CoCu in P-6m2, +2.25% biaxial strain in the (10-10) plane, other dimensions held
functional: PBEsol
net magnetic moment μ: 0.8 μB per atom

MnFeCoIn in F-43m
functional: optB88-vdW
net magnetic moment μ: 1.4 μB per atom

MgNiCr₄O₈ in F-43m, +3.6% biaxial strain in the (111) plane
functional: PBE
net magnetic moment μ: 0.9 μB per atom

GdLaSi₄ in I-4m2
functional: PBEsol
net magnetic moment μ: 1.1 μB per atom

Li₂Ti₂MnO₇ in P2₁/m
functional: r²SCAN
net magnetic moment μ: 0.2 μB per atom

Cd₄CoSe₅ in R3m, at 2 GPa
functional: PBEsol
net magnetic moment μ: 0.2 μB per atom

CrN in I4/mmm, -4.5% biaxial strain in the (001) plane
functional: r²SCAN
net magnetic moment μ: 0.0 μB per atom

eta-W₄Ni₂C
functional: PBE
net magnetic moment μ: 0.0 μB per atom

Sr₂RuSnO₆ in P4/mmm, at 2 GPa
functional: SCAN
remark: not the ground state; doubtful
net magnetic moment μ: 0.2 μB per atom

ZrNi₃C₄ in P6₃/m
functional: PBE
net magnetic moment μ: 0.0 μB per atom

Hf₂CrN₃ in C2/c
functional: LDA
net magnetic moment μ: 0.3 μB per atom

Hf₂TiVSe₈ in Pm
functional: PBE
net magnetic moment μ: 0.1 μB per atom

BiVTe4 in Pmn21
functional: PBE+D3(BJ)
net magnetic moment μ: 0.2 μB per atom

Ti3VO6 in Pm, +2% uniaxial strain along [010]
functional: SCAN
net magnetic moment μ: 0.1 μB per atom

Li₂FeTe₂ in P-4m2, -1% biaxial strain in the (001) plane
functional: LDA
remark: not the ground state
net magnetic moment μ: 0.8 μB per atom

InFeO₃ in Pm-3m
functional: r²SCAN
net magnetic moment μ: 0.7 μB per atom

CrAsS₄, two-dimensional crystal, +1.5% biaxial strain in its plane
functional: LDA+U
remark: not the ground state
net magnetic moment μ: 0.5 μB per atom

V₃As₂Se₃ in P-62m, +1.5% shear strain between [0001] and [1-100]
functional: PBEsol
remark: not the ground state
net magnetic moment μ: 0.4 μB per atom

Fe in I4/mmm, -1.5% biaxial strain in the (001) plane
functional: r²SCAN
net magnetic moment μ: 0.0 μB per atom
lab value: Fe (bct, I4/mmm): saturation moment per atom = 2.2 μB (40 K, 0.8 nm film on MgO(001), Au capped, polarised neutron reflection)

Heusler Co₂FeIn
functional: LAK
net magnetic moment μ: 1.4 μB per atom

VFeO₃ in R3
functional: PBE
net magnetic moment μ: 0.0 μB per atom
lab value: VFeO3 (phase not stated): saturation moment per atom = 0.03 μB (4.2 K, at 11 kG, weak net moment, vibrating coil magnetometer)

IrCo₁₂Ga₂Sn in P4/mmm
functional: PBE
net magnetic moment μ: 1.0 μB per atom

PdPtNi₂ in P4mm
functional: vdW-DF
net magnetic moment μ: 0.5 μB per atom

Pt₃NiO₄ in R-3
functional: PBE+U
net magnetic moment μ: 0.2 μB per atom

MgMn₃Ge₂O₈ in C2/m
functional: PBE+U
net magnetic moment μ: 0.0 μB per atom

AgCo₂Ni in P4mm, on the lattice of FeCo2Ni
functional: revTPSS
net magnetic moment μ: 0.9 μB per atom

trirutile NiTa₂O₆, spins alternating (001) planes
functional: LDA
net magnetic moment μ: 0.0 μB per atom

TiPO₃, two-dimensional crystal
functional: r²SCAN
net magnetic moment μ: 0.2 μB per atom

RuCo₃ in R-3m, -3% biaxial strain in the (0001) plane, other dimensions held
functional: optB88-vdW
net magnetic moment μ: 0.9 μB per atom

Pb2ZrRuO6 in Fm-3m, at 8 GPa
functional: revTPSS
net magnetic moment μ: 0.2 μB per atom

Eu₁₀Ru₆Ga₃Al in R3
functional: PBE+U
net magnetic moment μ: 3.5 μB per atom

FeNiB in Amm2
functional: PBE
net magnetic moment μ: 0.7 μB per atom